Calculated properties

We ran r2SCAN on YFe₄Zn₈ (I4/mmm, #139) and found that its net spin moment is 0.0 μB/atom.
We ran r2SCAN+rVV10 on Pb2S3 (Pnma) and found that its cell volume per atom is 24 Å³ per atom.
When Sc₂NiIr₅B (I4mm, #107) is calculated with r2SCAN, the modulus of rigidity (G) is 120.8 GPa and the Young's modulus E is 311 GPa.
We ran HSE06 on NaBaBi (F4̄3m, #216) and found that its calculated E_g^dir is 1.59 eV.
We ran r2SCAN on Lu₄IrAu₃ (Pm, #6) (ISPIN = 1) and found that its E_f is -0.9 eV/atom.
We ran r2SCAN on ZrTiCu (I4mm, #107) and found that its E_f is -0.1 eV/atom.
We ran r2SCAN on potassium hexafluorotitanate (Fm3̄m, #225) and found that its theoretical density is 2.84 g/cm3, its decomposition energy (negative if stable) is 30 meV atom⁻¹ and its cohesion energy is 4.80 eV/atom. Experiment gives K2TiF6 (P-3m1) a density of 3.012 g/cm³ (relative density).
When Ag₆V₂F₉ (C2/c, #15) is calculated with r2SCAN+U, the theoretical density is 6.39 g/cm3, the decomposition energy (negative if stable) is 34 meV atom⁻¹ and the D(E_F) is 0.21 per eV per atom.
When CsSrSb (P4/nmm) is calculated with PBE, the theoretical density is 3.87 g/cm3, the decomposition energy (negative if stable) is -73 meV atom⁻¹ and the cohesion energy is 2.48 eV/atom.
We ran r2SCAN+rVV10 on β-antimony tetroxide (C2/c, #15) and found that its net spin moment is 0.0 μB/atom.
We ran r2SCAN on V₃Cr₃BP₂ (P6̄2m, #189) and found that its cell volume per atom is 11 Å³ per atom.
We ran HSE06 on Tl₂(OH)Cl (P2₁/m, #11) and found that its calculated E_g^dir is 2.94 eV.
We ran r2SCAN+U+rVV10 on BaVCl₃ (P2₁/m, #11) and found that its E_f is -1.9 eV/atom.
When NaGaGeAs2 (P63mc) is calculated with r2SCAN, the net spin moment is 0.0 μB/atom.
We ran r2SCAN+rVV10 on NaH₂AsO₄·H₂O (P2₁/m, #11) and found that its net spin moment is 0.0 μB/atom.
We ran r2SCAN on Fe3Al2Ge (P6/mmm) (remark: the magnetic order is undecided) and found that its net spin moment is 0.9 μB/atom.
When Cs₅BiO₅ (P1, #1) is calculated with HSE06, the calculated bandgap is 2.8 eV.
When sodium antimonate (Fddd, #70) is calculated with HSE06, the calculated E_g^dir is 4.28 eV. In the lab, NaSbO3 (ilmenite, R-3) shows a band gap of 3.6 eV.
When Cu2GeTe3 (Cc) is calculated with HSE06, the E_f is -0.2 eV/atom. As measured, Cu2GeTe3 (phase not stated) has a formation enthalpy of -92 kJ/mol (298 K, EMF).
When copper stannate (P1̄, #2) is calculated with r2SCAN, the cell volume per atom is 12 Å³ per atom.
We ran r2SCAN on CrBe₂ Laves phase and found that its calculated E_g^dir is 0.77 eV.
When CaMgRhH5 (P4/nmm) is calculated with r2SCAN, the cell volume per atom is 10 Å³ per atom.
We ran r2SCAN on NaZnBeF₅ (C2/c, #15) and found that its net spin moment is 0.0 μB/atom.
When NaAgBr₄ (P1̄, #2) is calculated with HSE06, the calculated bandgap is 1.0 eV.